crystal & symmetry & case & theory & remark & interaction energy of the pair (negative for attraction) [eV] \\
\hline
Rh4ScSn7 & Amm2, No. 38 & far pair & optPBE-vdW & doubtful: it includes the strain energy of another functional's geometry & 0.059 \\
Y7PbN8 & P4/mmm & far pair & MS0 & doubtful: it includes the strain energy of another functional's geometry & -0.321 \\
HfSc8Ge3N3 & P1, No. 1 & close pair & HSE06 & doubtful: it includes the strain energy of another functional's geometry & 0.291 \\
Ga2Al5GeSb8 & C2, No. 5 & middle pair & HSE06 & doubtful: it includes the strain energy of another functional's geometry & -0.017 \\
Cd3Hg2ZnSbSe5 & P1, No. 1 & close pair & r2SCAN & doubtful & -0.772 \\
In8PoS7Se4 & P1, No. 1 & far pair & MS1 & doubtful: it includes the strain energy of another functional's geometry & -0.041 \\
Hf9In2Ga25 & I4/mmm & far pair & HSE06 & doubtful: it includes the strain energy of another functional's geometry & 0.013 \\
Pd6Bi5AsSb2 & P1 & far pair & rev-vdW-DF2 & doubtful: it includes the strain energy of another functional's geometry & -0.154 \\
Ti8Ta2Al4C5Cl & R3m, No. 160 & middle pair & HSE06 & doubtful: it includes the strain energy of another functional's geometry & 0.373 \\
CdIn5Al6N12 & Amm2, No. 38 & close pair & PBEsol & - & -0.049 \\
Cu10Sn5Te13I2 & P1 & far pair & HSE06 & doubtful: it includes the strain energy of another functional's geometry & -0.186 \\
Mg6W3O14N & P1, No. 1 & far pair & PBEsol & doubtful: the reference from which the result counts may be unsound & 0.390 \\
Ti6RuSi11 & P1 & close pair & r²SCAN+D3(BJ)-ATM & doubtful & -0.385 \\
Zr3PTe14 & P1, No. 1 & close pair & r²SCAN+rVV10 & doubtful: it includes the strain energy of another functional's geometry & -0.363 \\
Y2Nb16C9 & C2/m, No. 12 & middle pair & PET-OMat-S (machine-learned potential) & - & -0.193 \\
Ti4Nb4Mo7Pb & Immm, No. 71 & close pair & HSE06 & doubtful: it includes the strain energy of another functional's geometry & 0.021 \\